Calculated properties

When titanium disilicide (TiSi2) (P6222) (C40 phase, under uniaxial tensile stress along [2-1-10]) is calculated with RPBE, the true tensile stress at 15% strain is 22.5 GPa and the true tensile stress at 17.5% strain is 22.0 GPa.

When platinum substituting for zinc in zinc oxide (ZnO) (charge -1, spin 1/2, about Cs symmetry, nucleus: O with 4 Zn at 1.94 to 1.99 Å, 3.18 Å from the atom with the most spin) is calculated with HSE, the ¹⁷O A_iso is -14.6 MHz, the A_dip(¹⁷O) (A∥ = A_iso + 2A_dip) is -1.93 MHz, the ¹⁷O quadrupolar coupling constant C_Q is 0.61 MHz, the η_EFG is 0.35, the site spin magnetisation (Voronoi-cell integration) is 0.014 electrons and the s-orbital spin population in the atom's PAW sphere is 0.002 electrons.

We ran r2SCAN+rVV10 on the reaction Mg-O + H2 → Mg-H + H-O of one molecule with one Mg-O bond in amorphous-phase MgSiO3 (for one 2.01 Å bond chosen for a low-energy transition state, attacked Mg bonded to 4 O, leaving O bonded to 1 Si and 3 Mg at 88°, 91° and 122° to that bond) (remark: barely checked against measurements; a learned potential made the glass; other bonds change too; probably about 0.2 eV too low, to judge by coupled cluster on molecules; the search is unsure in glasses with a metal; includes a lasting rearrangement of the glass; a higher saddle may lie on the way) and found that its transition-state energy relative to the gas-phase molecule and pristine glass is 1.21 eV.

We ran r2SCAN on HSE06 geometries on zinc substituting for gallium neighboring a lithium interstitial in monoclinic gallium oxide (charge +2, spin 1, on the Ga site with 4 O at a mean 1.84 Å, about Cs symmetry, nucleus: O with 3 Ga at 1.86 to 1.99 Å, 2.43 Å from the atom with the most spin, mean of 2 alike) (remark: in a test radical the isotropic part was over 25% off the all-electron value) and found that its ¹⁷O A_iso is -25.6 MHz and its A_dip(¹⁷O) (A∥ = A_iso + 2A_dip) is -17.3 MHz.

When the band of the symmetric Si-H stretch of SiH3 bonded to Ge (one mode per cell) at the reacting site after the step Si2H6(g) → SiH3* + SiH3* (at two bonded surface atoms (bare Si and bare Ge)) on otherwise H-passivated (110) surface of Si (supercell cross-section 1.3 nm²) is calculated with GGA-PBEsol (remark: not checked against measurements; the product may have lower forms; rough, from few k-points), the integrated IR absorption intensity per cell, summed over both in-plane polarisations is 4.1 km/mol.

We ran r2SCAN+rVV10 on a Si atom (in C3H9Si; bonded to 3 C, and to F of the surface) of reacted SiMe3Cl (split into C3H9FSi (with F from the slab, with no bond to the surface) and Cl (on Ga)) on GaN(10-10), with one F on each top Ga and one H on each top N (coverage 1.01 per nm²) (remark: other products may be lower) and found that its shortest Si–C bond is 1.85 angstrom, its longest Si–C bond length is 1.86 angstrom, its adsorbate–substrate bond distance d(Si–F) is 1.64 angstrom and its height above the topmost non-hydrogen atom of the adsorbate-free surface is 2.2 angstrom.

When Cl at the Σ3 (111) symmetric tilt boundary about [1-10] in bcc W (1.44 at/nm² of solute) is calculated with GGA-PBEsol (remark: the same calculation in r2SCAN missed its lab check), the minimum segregation energy over all sites, relative to the most stable bulk W site (negative if bound) is -2.16 eV.

When lithium substituting for magnesium in magnesium oxide (MgO) (M_tot = 1 μ_B at q = 0, M_tot = 0 μ_B at q = -1) is calculated with HISS (remark: such values missed their lab check), the effective vibrational quantum ħΩ at charge 0 along the generalized coordinate Q between charge states 0 and -1 is 60 meV, the relaxation energy in charge state -1, from the equilibrium geometry of charge state 0 is 1.54 eV, the Huang–Rhys factor in charge state -1, starting from the geometry of charge state 0 is 22, the effective vibrational quantum ħΩ at charge -1 along the generalized coordinate Q between charge states 0 and -1 is 65 meV and the full width at half maximum of the emission band at 0 K for electron capture at charge 0 is 0.78 eV.

We ran r2SCAN+rVV10 on a gain peak (mostly the O-H stretch of OH bonded to Hf; the lower in wavenumber of 2 such) in the infrared difference spectrum (after less before, reacting groups only, field normal to the surface, 20 cm-1 line width) of the step O-HfCl2(OH)* + H2O → O-HfCl(OH)2* + HCl (earlier: HfCl4 binds at O-H and loses Cl as HCl, then H2O replaces the grafted group's Cl with OH, releasing HCl) on SiO2(101) (α-cristobalite, 4.9 single silanols/nm²) (supercell cross-section 1.6 nm²) (remark: such values missed their lab check in r2SCAN+rVV10; the product may have lower forms) and found that its harm. freq. is 3817 cm-1.

We ran r2SCAN+rVV10 on a 5-layer stack of H-MoTe2 in AbA BcB CaC AbA CaC stacking (stacking notation starts at the bottom, capitals mark anions) and found that its perpendicular separation of neighbouring atomic planes across the gap between layers 1 and 2 from the bottom is 3.564 angstrom, its perpendicular separation of neighbouring atomic planes across the gap between layers 2 and 3 from the bottom is 3.556 angstrom, its perpendicular separation of neighbouring atomic planes across the gap between layers 3 and 4 from the bottom is 3.559 angstrom and its perpendicular separation of neighbouring atomic planes across the gap between layers 4 and 5 from the bottom is 3.566 angstrom.

When the band of the bend of CH bonded to two C and Ru (mixed with the C-C stretch of CH bonded to two C and Ru; the 2nd highest in wavenumber of 7 such; 2 modes per cell) at the reacting site after the step RuCp2 → Ru(C5H5)* + C5H5* on clean Ru(0001) surface (supercell cross-section 1.0 nm²) is calculated with rev-vdW-DF2 (remark: such values missed their lab check in r2SCAN+rVV10; the product may have lower forms), the intensity-weighted mean harmonic frequency is 1329 cm-1.

When a Ga atom (bonded to 5 O; 3.48 Å from the defect) at an O vacancy (charge 0; the missing O was bonded to 1 In and 2 Ga; nearest metals Ga at 1.6 Å, Ga at 2.1 Å, In at 2.2 Å, Ga at 3.0 Å and Ga at 3.3 Å) in indium gallium oxide (amorphous, 1 In per 5 Ga) is calculated with LAK on r2SCAN geometries (remark: such values missed their lab check; a learned potential made the glass; the sign means little, as η is near 1), the ⁷¹Ga quadrupolar coupling constant C_Q is 10.6 MHz.

We ran r2SCAN+rVV10 with HSE06 band edges on platinum substituting for lead in galena (lead sulfide) (remark: a charge may not be stable; this method missed its lab check) and found that its q_max (stable charge states) is 2 e.

We ran HSE on Sc on Hf's site next to Si on Hf's site in HfO2 (Pca21) (charge 0, spin 1/2, about C1 symmetry, nucleus: O with 3 Hf at 2.01 to 2.22 Å, 2.77 Å from the atom with the most spin) (remark: a lower, rearranged state exists; the electron may be partly the host's own) and found that its site-projected net spin of p character (PAW sphere) is 0.027 electrons.

When gaseous SiFI3 (name: fluorotriiodosilane) is calculated with binary-encounter-Bethe (BEB) theory on G0W0 levels//ωB97X-D3(BJ) (remark: not checked against measurements), the total electron-impact ionization cross section at 10 eV is 0.0297 Å², the total electron-impact ionization cross section at 12 eV is 1.71 Å², the total electron-impact ionization cross section at 15 eV is 5.22 Å², the total electron-impact ionization cross section at 20 eV is 10.0 Å², the total electron-impact ionization cross section at 30 eV is 15.8 Å² and the total electron-impact ionization cross section at 50 eV is 19.3 Å².

We ran PBEsol on r2SCAN geometries on manganese diffusion via vacancies in osmium (Os) (P63/mmc) (substituting for Os, as a complex with a vacant Os site) (remark: not checked against measurements) and found that its E_m in the (001) plane is 2.87 eV, its upper bound on the migration barrier for three-dimensional diffusion is 2.94 eV, its E_saddle,max (solute hops) − E_min (solute–vacancy pair) is 1.83 eV and its E_b(solute–vacancy), with E_b > 0 for attraction is -0.17 eV.